Computed values

When Zr6NiZn in Pm-3 (+0.8% strain applied along the [111] axis) is calculated with PBEsol, the calculated E_g is 0.0 eV.
When Ge2Si5C5 in Cm (pressure: 12 GPa) is calculated with revPBE+D3(BJ), the calculated E_g is 0.0 eV.